Calculated properties

Q: What does HSE06 give for MgZnGaS$_3$Cl in No. 14?
A: The formation energy from the elements is -1.20 eV atom⁻¹.

Task: estimate the r²SCAN+rVV10 result for YInTe$_2$ in No. 166.
Answer: formation energy from the elements -1.15 eV atom⁻¹